Calculated properties

Gd2AsCl2 (P-3m1, No. 164) was studied in r2SCAN+rVV10, where its largest atomic moment equals 7.04 μB, its magnetisation equals 0.00 T, its size of the spin polarisation at Fermi level equals 0.0 % and its lead of parallel spins over the best other order equals -11 meV per magnetic atom.